First-principles data

According to harmonic transition-state theory on rev-vdW-DF2, the reaction cyclo[CH(SiCl3)CHCHCHCH]* → cyclo[CH(SiCl2)CHCHCHCH]* + Cl* on Si-terminated tetragonal MoSi2(112) (remark: this method missed its lab check on barriers; the surface itself rearranges) has a log10 of the backward rate constant in site⁻¹ s⁻¹ at 300 °C and unit coverages of -8.1.
At the harmonic transition-state theory on r2SCAN+rVV10//rev-vdW-DF2 level, splitting of chemisorbed OSiO into adsorbed SiO and an oxygen adatom on Al-terminated Al3Ti(110) (remark: the same calculation in rev-vdW-DF2 missed its lab check on barriers) shows a log10 of the backward rate constant in site⁻¹ s⁻¹ at 300 °C and unit coverages of 8.7.
According to harmonic transition-state theory on RPBE//rev-vdW-DF2, the loss of one H atom from adsorbed CNH to the Al/Sc-terminated Al3Sc(111) surface, leaving CN* and H* (remark: the surface itself rearranges) has a log10 of the backward rate constant in site⁻¹ s⁻¹ at 300 °C and unit coverages of 4.9.
At the harmonic transition-state theory on rev-vdW-DF2 level, RuCl4* + AlCl2* → AlCl3* + RuCl3* on RuAl(100) (Al termination) (remark: this method missed its lab check on barriers; a bond is so stretched that an adsorbate may be little more than its pieces; the saddle is only one stage's, and another may be higher; DFT didn't follow the whole path) shows a log10 of the backward rate constant in site⁻¹ s⁻¹ at 300 °C and unit coverages of 2.8.
According to harmonic transition-state theory on optB88-vdW//rev-vdW-DF2, SiH4* → SiH3* + H* on Mo(110) already carrying 2.9 × 10¹⁴ (CH3)3CN/cm² (slab area 1.75 × 10⁻¹⁴ cm² per cell) (remark: the same calculation in rev-vdW-DF2 missed its lab check on clean surfaces' barriers; an adsorbed state may be short-lived) has a log10 of the backward rate constant in site⁻¹ s⁻¹ at 300 °C and unit coverages of 7.3.
At the harmonic transition-state theory on optB88-vdW//rev-vdW-DF2 level, the reaction AlH(hfac)* → Al(hfac)* + H* on Ir(111) (hfac: hexafluoroacetylacetonate) (remark: the same calculation in rev-vdW-DF2 missed its lab check on barriers; the barrier may be far too high, as the path may not begin at the reactant's lowest pose) shows a log10 of the backward rate constant in site⁻¹ s⁻¹ at 300 °C and unit coverages of 8.8.
At the harmonic transition-state theory on RPBE//rev-vdW-DF2 level, the reaction AlCpI2* → AlCpI* + I* on Al-terminated θ-CuAl2(001) shows a log10 of the backward rate constant in site⁻¹ s⁻¹ at 300 °C and unit coverages of 11.5 and a base-10 logarithm of the reactive sticking coefficient at 300 °C of 0.0.
According to harmonic transition-state theory on r2SCAN+rVV10//rev-vdW-DF2, O abstraction from O3* to give O2* and O* on Ru(0001) bearing 1.3 PhEt per nm² (1.59 nm² cell, PhEt: ethylbenzene) (remark: the same calculation in rev-vdW-DF2 missed its lab check on clean surfaces' barriers; an adsorbed state may be short-lived; no saddle, as the path falls straight to the products; may be too fast, as any rise to the separated fragments isn't counted; a reactant or product has no intact minimum) has a log10 of the backward rate constant in site⁻¹ s⁻¹ at 300 °C and unit coverages of -15.2.
At the harmonic transition-state theory on RPBE//rev-vdW-DF2 level, the reaction TiCl4* + SiH3* → TiCl3* + SiH3Cl* on Si-terminated C49-TiSi2(021) (axes a < c < b) (remark: the surface itself rearranges; DFT didn't follow the whole path) shows a log10 of the backward rate constant in site⁻¹ s⁻¹ at 300 °C and unit coverages of 7.1.
At the harmonic transition-state theory on r2SCAN+rVV10//rev-vdW-DF2 level, the loss of one H atom from adsorbed CH3C(CH)NCCHN to the Al/Co-terminated CoAl(110) surface, leaving CH3C(C)NCCHN* and H* (remark: the same calculation in rev-vdW-DF2 missed its lab check on barriers; the slab's lower magnetic state isn't used) shows a log10 of the backward rate constant in site⁻¹ s⁻¹ at 300 °C and unit coverages of 7.3.
At the harmonic transition-state theory on rev-vdW-DF2 level, the reaction Al(N(CH3)3)* → Al* + N(CH3)3* on Rh(111) precovered with 9.9 AlCl per nm² (slab area 1.01 × 10⁻¹⁴ cm² per cell) (remark: this method missed its lab check on clean surfaces' barriers; the layer rearranges into a higher form than its reference, and a lower one may exist; the saddle has no imaginary mode on a rigid slab; the surface itself rearranges; may be too fast, as any rise to the separated fragments isn't counted) shows a log10 of the backward rate constant in site⁻¹ s⁻¹ at 300 °C and unit coverages of 1.8.
According to harmonic transition-state theory on r2SCAN+rVV10//rev-vdW-DF2, Si3H8* dissociation to SiH3SiHSiH3* + H* on Ni-terminated δ-Ni2Si(100) (cell axes ordered b < a < c) (remark: the same calculation in rev-vdW-DF2 missed its lab check on barriers; a bond is so stretched that an adsorbate may be little more than its pieces; the barrier may be too low, as DFT didn't follow the whole path; it probably has a faster way to split) has a log10 of the backward rate constant in site⁻¹ s⁻¹ at 300 °C and unit coverages of 0.6.
At the harmonic transition-state theory on RPBE//rev-vdW-DF2 level, the reaction Ti(N(CH3)2)3(Cp)* → Ti(CH3NCH2)(N(CH3)2)2(Cp)* + H* on Al-terminated γ-TiAl(110) shows a log10 of the backward rate constant in site⁻¹ s⁻¹ at 300 °C and unit coverages of 4.1 and a base-10 logarithm of the reactive sticking coefficient at 300 °C of -25.0.
At the harmonic transition-state theory on rev-vdW-DF2 level, the bond scission of adsorbed Mo(CO)6 that gives Mo(CO)5* and CO* on the Si-terminated (110) surface of Mo3Si (remark: this method missed its lab check on barriers; a bond is so stretched that an adsorbate may be little more than its pieces) shows a log10 of the backward rate constant in site⁻¹ s⁻¹ at 300 °C and unit coverages of -12.3.
According to harmonic transition-state theory on optB88-vdW//rev-vdW-DF2, the decomposition of adsorbed SiCl3N(C(CH3)(NCH3))(CH3) to adsorbed SiCl2N(C(CH3)(NCH3))(CH3) and an adsorbed chlorine atom on the silicon-terminated (011) surface of IrSi (indexed with b < a < c) (remark: the same calculation in rev-vdW-DF2 missed its lab check on barriers; DFT didn't follow the whole path) has a log10 of the backward rate constant in site⁻¹ s⁻¹ at 300 °C and unit coverages of -8.3 and a base-10 logarithm of the reactive sticking coefficient at 300 °C of 0.0.
At the harmonic transition-state theory on rev-vdW-DF2 level, the bond scission of adsorbed Ta(CH3)3Cl2 that gives Ta(CH3)2Cl2* and CH3* on the Si-terminated (10-12) surface of TaSi2 (remark: this method missed its lab check on barriers; the surface itself rearranges) shows a log10 of the backward rate constant in site⁻¹ s⁻¹ at 300 °C and unit coverages of 1.7.